Calculated properties

amorphous InGaZnO4 of low density (4.75 g/cm³), metal with a share of the trapped electrons at an O vacancy holding one H (charge -1; with two electrons trapped on metals)
functional: HSE06 on r²SCAN geometries
remark: such values missed their lab check; a learned potential made the glass; some sites may ionize in a larger cell; most sites are probably less stable than at charge +1
size of the quadrupole coupling C_Q of ⁶⁷Zn (mean over 4 sites where that is Zn): 27.9 MHz
size of the quadrupole coupling C_Q of ⁶⁷Zn (lowest of 4 sites where that is Zn): 12.1 MHz
size of the quadrupole coupling C_Q of ⁶⁷Zn (highest of 4 sites where that is Zn): 49.5 MHz
scatter (1σ) of the size of the quadrupole coupling C_Q of ⁶⁷Zn (over 4 sites where that is Zn): 17.9 MHz